Computed values

AcZn2PN4 in I-42m, +2.25% biaxial strain in the (100) plane by r2SCAN meta-GGA (remark: without LO-TO splitting) → highest phonon wavenumber at q = 0 (without LO–TO splitting) 840 cm-1
Cr2Ru in Fd-3m, No. 227 by revTPSS (remark: doubtful: it includes the strain energy of another functional's geometry) → E_f 0.05 eV per atom
Ge2S3SeSn2 in Cm, No. 8 by DFT (PBEsol) → bulk elastic modulus 48 GPa
N4Si2SrZn in I-4, No. 82 by DFT (PBEsol) → εs 15.3
N8Sn5Zr in R-3m, No. 166 by DFT-LDA → cell volume per atom 12.9 Å³/atom
AlI4LiNa2 in I4/mmm, No. 139 by HSE06 hybrid DFT → lowest Γ-point phonon frequency excluding acoustic modes (imaginary reported as negative) -96.53 cm-1
F4NbRb2 in I4/mmm, No. 139 by HSE06 hybrid DFT (remark: doubtful: it relaxed to a cell whose proportions differ from the given one's by over 8%) → cell volume per atom 19.7 Å³/atom
Ru5Ta in P4/mmm, No. 123 by rMS-RPBEl → near-Fermi-level density of states (DOS, window half-width ≈ 0.2 eV) 0.949 states/eV per atom